1. La4CoO8 (Cmmm, #65): r²SCAN+U shifted to the HSE06 gap na(589 nm) 2.34, b-axis refractive index at 589 nm 2.44, c-axis refractive index at 589 nm 2.33
2. KBiIn2Cl6 (R3, #146): r²SCAN+rVV10 shifted to the HSE06 gap ordinary refractive index at 589 nm 2.08, c-axis refractive index at 589 nm 2.07
3. MgRhF6 (C2/m): r²SCAN+rVV10 shifted to the HSE06 gap refractive index n for 589 nm light polarised nearly perpendicular to (010) 1.66, refractive index at 589 nm in a direction 42° from the a axis 2.28, refractive index n for 589 nm light polarised at 28° to the c axis 2.57
4. Na2CuSiS4 (I-4, #82): r²SCAN shifted to the HSE06 gap ordinary refractive index at 589 nm 2.88, c-axis refractive index at 589 nm 1.77
5. C18H16CoN6O2S2 (P-1, #2): r²SCAN+rVV10 shifted to the HSE06 gap refractive index n for 589 nm light polarised at 38° to the c axis 1.64, refractive index at 589 nm in a direction 26° from the a axis 1.83, refractive index n for 589 nm light polarised at 54° to the c axis 2.04
6. 2H-TaSe2 (P63/mmc, #194): r²SCAN+rVV10 shifted to the HSE06 gap ordinary refractive index at 589 nm 2.94, c-axis refractive index at 589 nm 2.57
7. CaI2 (P-3m1, #164): r²SCAN shifted to the HSE06 gap + SOC ordinary refractive index at 589 nm 2.00, c-axis refractive index at 589 nm 1.98 [measured: refractive index 1.743 (at 589 nm, in the basal plane), refractive index 1.652 (at 589 nm, along c)]
8. Cs5CuBi2 (R-3m, #166): r²SCAN shifted to the HSE06 gap + SOC ordinary refractive index at 589 nm 3.15, c-axis refractive index at 589 nm 3.42
9. Fr2SrTa2O7 (I4/mmm, #139): r²SCAN shifted to the HSE06 gap ordinary refractive index at 589 nm 2.02, c-axis refractive index at 589 nm 2.06
10. Mg2PuIrO8 (Cmmm): r²SCAN shifted to the HSE06 gap na(589 nm) 3.20, b-axis refractive index at 589 nm 2.20, c-axis refractive index at 589 nm 2.61
11. K2Sr2TeO6 (C2/m, #12): r²SCAN shifted to the HSE06 gap n(589 nm) nearly ⊥ ab 1.68, refractive index at 589 nm in a direction 8° from the a axis 1.72, b-axis refractive index at 589 nm 1.73
12. C14H15NO5 (P1, #1): r²SCAN+rVV10 shifted to the HSE06 gap refractive index at 589 nm in a direction 51° from the a axis 1.55, refractive index n for 589 nm light polarised at 42° to the c axis 1.87, refractive index at 589 nm in a direction 40° from the a axis 2.14
13. MnNpBr6 (R-3, #148): r²SCAN+U+rVV10 shifted to the HSE06 gap ordinary refractive index at 589 nm 2.19, c-axis refractive index at 589 nm 2.23
14. NaBiIn4S8 (R3m, #160): r²SCAN+rVV10 shifted to the HSE06 gap ordinary refractive index at 589 nm 2.86, c-axis refractive index at 589 nm 2.99
15. Cu3VSe2S2 (Cmm2, #35): r²SCAN shifted to the HSE06 gap na(589 nm) 3.34, b-axis refractive index at 589 nm 3.24, c-axis refractive index at 589 nm 3.26
16. FrHS2O6F2 (C2/c, #15): r²SCAN shifted to the HSE06 gap b-axis refractive index at 589 nm 1.50, RI at 589 nm (almost normal to the bc plane) 1.50, refractive index n for 589 nm light polarised at 6° to the c axis 1.54